Calculated properties

* Sr$_{3}$NiRhO$_{6}$ [R$\bar{3}$c]: r2SCAN+U μ_Ni 1.66 Bohr magnetons, μ_Rh -0.50 Bohr magnetons
* Rb$_{3}$Sr$_{2}$NpO$_{6}$ [C2/m]: r2SCAN+U μ_Np 1.88 Bohr magnetons